DFT results

Crystal, Case, Functional, Wiberg bond index of the Si–Br bond to the leaving group, IAO partial charge of the central Si [e], Partial charge on the leaving bromine from intrinsic atomic orbital analysis [e]
second transition state in the aqueous cleavage of the Si-Br bond of SiH2(SiH3)-Br (a cluster model of silicon after a halogen's etch) by acid hydrolysis with H3O⁺, "3 further explicit waters, etchant at 1 mol/L, associative path; at this point: Si-Br breaks and H transfer", ωB97M-V/SMD//B3LYP-D4, 0.21, 0.75, -0.67